Calculated properties

Calculations on the (100) facet of orthorhombic VOF in Pnma (d_slab = 10.5 Å) with MACE-MPA-0 (machine-learned potential) yield a surface energy of 0.68 J/m².
Calculations on monoclinic SrCaSb2O2Se3 in Cm with GGA-PBEsol yield a formation energy of -1.55 eV per atom.
Calculations on the (100) facet of orthorhombic CaMnOS in Cmc21 (d_slab = 3.7 Å) with r2SCAN meta-GGA (remark: not the ground state; doubtful: the cells may differ in a second way, such as a distortion that only some of them made, so their differences needn't come from the stated change) yield a theoretical band gap of 1.59 eV.
Calculations on the (100) surface of Mg2Rh2Si in P4/mbm (12.1 Å film) with GGA-PBEsol yield a surface energy of 2.01 J/m².
Calculations on a (001) film of Sc3GeS2 (about 11 Å thick ({110} on the underlying cubic axes)) with TM yield a density of states within about 0.2 eV of the Fermi level of 0.418 states/eV per atom.
Calculations on a neutral silicon vacancy (V_Si) (site 4 of 8) in monoclinic Si4C3Ge in Pm (supercell size: 32 atoms) with r2SCAN meta-GGA yield a mean outward shift of the defect site's first shell of neighbours of 0.191 Å and a largest shift of a host atom of 0.404 Å.
With r2SCAN meta-GGA, we obtain for neutral hydrogen at an interstitial site (H_i) in triclinic In7P5Sb2 in P1 (supercell size: 28 atoms) a largest shift of a host atom of 0.468 Å.
Calculations on the (11-20) facet of hexagonal ZrNiGe in P63mc (d_slab = 6.1 Å) with r²SCAN+rVV10 yield a density of states within about 0.2 eV of the Fermi level of 1.054 states/eV per atom.
With PET-OMat-S (machine-learned potential), we obtain for a neutral palladium vacancy (V_Pd) in tetragonal PtPd2Cu9 in P4/mmm (relative to the pure elements, supercell of 48 atoms) a formation energy of 1.78 eV.
With GGA-PBEsol, we obtain for a nitrogen-on-oxygen substitution (N_O) (site 1 of 2) in tetragonal KNaWO2F4 in P4/nmm (x_N = 25%) a net spin moment of the cell of 1 μB and a largest spin moment on one atom of 0.484 μB.
Calculations on neutral argon at an interstitial site (Ar_i) in CaCu5-type SrPt5 (supercell size: 36 atoms) with r2SCAN meta-GGA yield a density of states within about 0.4 eV of the Fermi level of 0.630 states/eV per atom.
Calculations on a neutral Pb interstitial in Pb4Cd2S3Se3 in C2/m (36-atom cell) with GGA-PBEsol yield a largest shift of a host atom of 2.774 Å.
With GGA-PBEsol, we obtain for the (001) facet of tetragonal NbVB in I4/mmm (d_slab = 19.5 Å) a density of states within about 0.2 eV of the Fermi level of 0.700 states/eV per atom.
With AM05, we obtain for monoclinic HfZrSe2H4 in Pm a volume of 11.8 Å³ per atom.
With r2SCAN meta-GGA, we obtain for the (0001) facet of hexagonal AgAl in P63/m (d_slab = 9.4 Å) (remark: doubtful: the k-mesh, or the interpolation on it, may be too coarse) a mean distance to the nearest neighbour of 2.650 Å and a shortest distance between two atoms of 2.645 Å.
With GGA-PBEsol, we obtain for a neutral magnesium vacancy (V_Mg) in hexagonal MgCu5 in P6/mmm (36-atom host supercell, Cu-rich regime) (remark: doubtful) a formation energy of 2.26 eV.